Computed values

InGeS3 [P-31m]
functional: PET-OMAD-S+D3(BJ) (machine-learned potential)
single-crystal elastic constant C44: 11.75 GPa
polycrystalline Poisson's ratio ν (Hill average): 0.249

NbRuCoAl9 [R3]
functional: PET-OMat-S (machine-learned potential)
single-crystal elastic constant C44: 77.60 GPa
polycrystalline Poisson's ratio ν (Hill average): 0.294
longitudinal sound speed in the polycrystalline material: 6.466 km s⁻¹
shear sound speed (polycrystalline): 3.490 km s⁻¹
elastic-constant Debye temperature TD: 468.9 K

Fe4CoPd2Ni [I4/mmm]
functional: SevenNet-l3i5 (machine-learned potential)
single-crystal elastic constant C44: 65.32 GPa
polycrystalline Poisson's ratio ν (Hill average): 0.375
longitudinal sound speed in the polycrystalline material: 4.805 km s⁻¹
shear sound speed (polycrystalline): 2.152 km s⁻¹
elastic-constant Debye temperature TD: 311.0 K

Ti3Zr3VBi2 [P-62m]
functional: PET-OMat-S (machine-learned potential)
single-crystal elastic constant C44: 63.91 GPa
polycrystalline Poisson's ratio ν (Hill average): 0.317
longitudinal sound speed in the polycrystalline material: 4.311 km s⁻¹
shear sound speed (polycrystalline): 2.234 km s⁻¹
elastic-constant Debye temperature TD: 269.4 K

Ru3Ni [P4/mmm]
functional: PET-OMat-S (machine-learned potential)
single-crystal elastic constant C44: 200.0 GPa
polycrystalline Poisson's ratio ν (Hill average): 0.271
longitudinal sound speed in the polycrystalline material: 6.263 km s⁻¹
shear sound speed (polycrystalline): 3.511 km s⁻¹
elastic-constant Debye temperature TD: 493.2 K

Ag4Sn [R-3m]
functional: MACE-MPA-0 (machine-learned potential)
single-crystal elastic constant C44: 12.53 GPa
polycrystalline Poisson's ratio ν (Hill average): 0.393
longitudinal sound speed in the polycrystalline material: 2.973 km s⁻¹
shear sound speed (polycrystalline): 1.247 km s⁻¹
elastic-constant Debye temperature TD: 154.9 K

LaRhGa4Si2 [P4/mmm], on the lattice of LaRhAl4Si2
functional: PET-MAD-S 1.6 (machine-learned potential)
single-crystal elastic constant C44: 50.02 GPa
polycrystalline Poisson's ratio ν (Hill average): 0.307
longitudinal sound speed in the polycrystalline material: 4.682 km s⁻¹
shear sound speed (polycrystalline): 2.472 km s⁻¹
elastic-constant Debye temperature TD: 313.9 K

Mo2CrNiN [P4/mmm]
functional: MACE-MPA-0 (machine-learned potential)
single-crystal elastic constant C44: 69.74 GPa
polycrystalline Poisson's ratio ν (Hill average): 0.362
longitudinal sound speed in the polycrystalline material: 6.539 km s⁻¹
shear sound speed (polycrystalline): 3.038 km s⁻¹
elastic-constant Debye temperature TD: 439.0 K

In2Ga2PSb3 [P-4m2]
functional: DFT-PBEsol
single-crystal elastic constant C44: 34.93 GPa
polycrystalline Poisson's ratio ν (Hill average): 0.276
Vickers hardness (empirical model): 4.143 GPa
longitudinal sound speed in the polycrystalline material: 4.034 km s⁻¹
shear sound speed (polycrystalline): 2.245 km s⁻¹
elastic-constant Debye temperature TD: 241.8 K

V5Mo [P-3m1]
functional: MACE-MPA-0 (machine-learned potential)
single-crystal elastic constant C44: 62.90 GPa
polycrystalline Poisson's ratio ν (Hill average): 0.414
longitudinal sound speed in the polycrystalline material: 5.920 km s⁻¹
shear sound speed (polycrystalline): 2.267 km s⁻¹
elastic-constant Debye temperature TD: 319.7 K

Ga2AlB2Sb5 [R3m]
functional: PET-MAD-S 1.6 (machine-learned potential)
single-crystal elastic constant C44: 35.55 GPa
polycrystalline Poisson's ratio ν (Hill average): 0.242
Vickers hardness (empirical model): 5.953 GPa
longitudinal sound speed in the polycrystalline material: 4.627 km s⁻¹
shear sound speed (polycrystalline): 2.699 km s⁻¹
elastic-constant Debye temperature TD: 307.1 K

RuPdP [F-43m]
functional: DFT-PBEsol
single-crystal elastic constant C44: 59.11 GPa
polycrystalline Poisson's ratio ν (Hill average): 0.327
longitudinal sound speed in the polycrystalline material: 6.190 km s⁻¹
shear sound speed (polycrystalline): 3.136 km s⁻¹
elastic-constant Debye temperature TD: 433.2 K

ZrCu6Al [P4/mmm]
functional: MACE-MPA-0 (machine-learned potential)
single-crystal elastic constant C44: 70.84 GPa
polycrystalline Poisson's ratio ν (Hill average): 0.383
longitudinal sound speed in the polycrystalline material: 4.804 km s⁻¹
shear sound speed (polycrystalline): 2.089 km s⁻¹
elastic-constant Debye temperature TD: 293.1 K

Cr2NiPt5 [I4/mmm]
functional: PET-OMat-S (machine-learned potential)
single-crystal elastic constant C44: 127.0 GPa
polycrystalline Poisson's ratio ν (Hill average): 0.275
longitudinal sound speed in the polycrystalline material: 4.451 km s⁻¹
shear sound speed (polycrystalline): 2.478 km s⁻¹
elastic-constant Debye temperature TD: 338.0 K

Mg4S2SeTe [P3m1]
functional: MACE-MPA-0 (machine-learned potential)
single-crystal elastic constant C44: 14.83 GPa
polycrystalline Poisson's ratio ν (Hill average): 0.344
longitudinal sound speed in the polycrystalline material: 4.799 km s⁻¹
shear sound speed (polycrystalline): 2.342 km s⁻¹
elastic-constant Debye temperature TD: 261.3 K

NiCo2TiO6 [R3]
functional: PET-OMat-S (machine-learned potential)
single-crystal elastic constant C44: 104.3 GPa
polycrystalline Poisson's ratio ν (Hill average): 0.290
longitudinal sound speed in the polycrystalline material: 7.391 km s⁻¹
shear sound speed (polycrystalline): 4.018 km s⁻¹
elastic-constant Debye temperature TD: 631.2 K

TaNb6 [I4/mmm]
functional: PET-MAD-S 1.6 (machine-learned potential)
single-crystal elastic constant C44: 6.25 GPa
polycrystalline Poisson's ratio ν (Hill average): 0.447
longitudinal sound speed in the polycrystalline material: 3.617 km s⁻¹
shear sound speed (polycrystalline): 1.119 km s⁻¹
elastic-constant Debye temperature TD: 144.2 K

Fe9Co2Pd [P4/mmm]
functional: SevenNet-0 (machine-learned potential)
single-crystal elastic constant C44: 69.34 GPa
polycrystalline Poisson's ratio ν (Hill average): 0.432
longitudinal sound speed in the polycrystalline material: 5.861 km s⁻¹
shear sound speed (polycrystalline): 2.032 km s⁻¹
elastic-constant Debye temperature TD: 299.9 K

MgCd2Hg2Se5 [R3m]
functional: PET-OMat-S+D3(BJ) (machine-learned potential)
single-crystal elastic constant C44: 12.08 GPa
polycrystalline Poisson's ratio ν (Hill average): 0.369
longitudinal sound speed in the polycrystalline material: 3.302 km s⁻¹
shear sound speed (polycrystalline): 1.507 km s⁻¹
elastic-constant Debye temperature TD: 165.6 K

Pd8CuAg [P4/m]
functional: EAM (force field)
single-crystal elastic constant C44: 69.64 GPa
polycrystalline Poisson's ratio ν (Hill average): 0.380
longitudinal sound speed in the polycrystalline material: 4.577 km s⁻¹
shear sound speed (polycrystalline): 2.014 km s⁻¹
elastic-constant Debye temperature TD: 276.5 K

Ge6Si3C [I-4m2]
functional: PET-OMat-S (machine-learned potential)
single-crystal elastic constant C44: 64.33 GPa
polycrystalline Poisson's ratio ν (Hill average): 0.220
Vickers hardness (empirical model): 7.967 GPa
longitudinal sound speed in the polycrystalline material: 5.785 km s⁻¹
shear sound speed (polycrystalline): 3.467 km s⁻¹
elastic-constant Debye temperature TD: 419.8 K

SrCd4Ge3 [P4/mmm]
functional: SevenNet-0 (machine-learned potential)
single-crystal elastic constant C44: 8.97 GPa
polycrystalline Poisson's ratio ν (Hill average): 0.415
longitudinal sound speed in the polycrystalline material: 3.020 km s⁻¹
shear sound speed (polycrystalline): 1.148 km s⁻¹
elastic-constant Debye temperature TD: 133.3 K

ZrNb2AlC2 [P63/mmc]
functional: PET-OMAD-S (machine-learned potential)
single-crystal elastic constant C44: 135.2 GPa
polycrystalline Poisson's ratio ν (Hill average): 0.228
longitudinal sound speed in the polycrystalline material: 7.001 km s⁻¹
shear sound speed (polycrystalline): 4.159 km s⁻¹
elastic-constant Debye temperature TD: 570.6 K

Nb2Fe2In [P4/mbm]
functional: MACE-MPA-0 (machine-learned potential)
single-crystal elastic constant C44: 75.98 GPa
polycrystalline Poisson's ratio ν (Hill average): 0.315
longitudinal sound speed in the polycrystalline material: 5.009 km s⁻¹
shear sound speed (polycrystalline): 2.603 km s⁻¹
elastic-constant Debye temperature TD: 347.9 K

MgScRhPt [F-43m]
functional: DFT-PBEsol
single-crystal elastic constant C44: 75.56 GPa
polycrystalline Poisson's ratio ν (Hill average): 0.373
longitudinal sound speed in the polycrystalline material: 4.527 km s⁻¹
shear sound speed (polycrystalline): 2.037 km s⁻¹
elastic-constant Debye temperature TD: 273.0 K

ZrNbMnFe [F-43m]
functional: SG4
single-crystal elastic constant C44: 52.24 GPa
polycrystalline Poisson's ratio ν (Hill average): 0.331
longitudinal sound speed in the polycrystalline material: 6.024 km s⁻¹
shear sound speed (polycrystalline): 3.029 km s⁻¹
elastic-constant Debye temperature TD: 414.3 K

MgZrCo2 [Fm-3m]
functional: DFT-r2SCAN
single-crystal elastic constant C44: 86.55 GPa
polycrystalline Poisson's ratio ν (Hill average): 0.258
longitudinal sound speed in the polycrystalline material: 6.139 km s⁻¹
shear sound speed (polycrystalline): 3.506 km s⁻¹
elastic-constant Debye temperature TD: 477.4 K

Sr5Ga5Sn [P-6m2]
functional: PET-MAD-S 1.6 (machine-learned potential)
single-crystal elastic constant C44: 25.42 GPa
polycrystalline Poisson's ratio ν (Hill average): 0.231
longitudinal sound speed in the polycrystalline material: 3.762 km s⁻¹
shear sound speed (polycrystalline): 2.226 km s⁻¹
elastic-constant Debye temperature TD: 242.8 K

Cd6ZnS2Se5 [R3m]
functional: PET-OMat-S (machine-learned potential)
single-crystal elastic constant C44: 14.87 GPa
polycrystalline Poisson's ratio ν (Hill average): 0.341
longitudinal sound speed in the polycrystalline material: 3.721 km s⁻¹
shear sound speed (polycrystalline): 1.830 km s⁻¹
elastic-constant Debye temperature TD: 201.7 K

Ag3LaAs2 [P-3m1]
functional: DFT-PBEsol
single-crystal elastic constant C44: 28.29 GPa
polycrystalline Poisson's ratio ν (Hill average): 0.362
longitudinal sound speed in the polycrystalline material: 3.889 km s⁻¹
shear sound speed (polycrystalline): 1.806 km s⁻¹
elastic-constant Debye temperature TD: 222.8 K

CuIn3As2Se2 [P-4m2]
functional: DFT-r2SCAN
single-crystal elastic constant C44: 33.95 GPa
polycrystalline Poisson's ratio ν (Hill average): 0.309
longitudinal sound speed in the polycrystalline material: 4.038 km s⁻¹
shear sound speed (polycrystalline): 2.123 km s⁻¹
elastic-constant Debye temperature TD: 236.9 K

ScTa2Al4 [I4/mmm]
functional: PET-MAD-S 1.6 (machine-learned potential)
single-crystal elastic constant C44: 77.30 GPa
polycrystalline Poisson's ratio ν (Hill average): 0.215
longitudinal sound speed in the polycrystalline material: 5.693 km s⁻¹
shear sound speed (polycrystalline): 3.429 km s⁻¹
elastic-constant Debye temperature TD: 434.8 K